| formula | symmetry | theory | result |
|---|---|---|---|
| tetragonal CuZnCaGe2 | I-4m2 | SevenNet-0 (machine-learned potential) | volume 18.6 Å³/atom |
| tetragonal LaNa2Ba | P4/mmm | BLYP | formation energy 0.15 eV/atom |